compound & symmetry & system & method & surface energy [J/m²] \\
\hline
Ti2Al2BiAgY2O12 & P1 & (100) face & r2SCAN & 1.02 \\
GaCuTeSe & Cc & (010) face & r2SCAN+rVV10 & 0.51 \\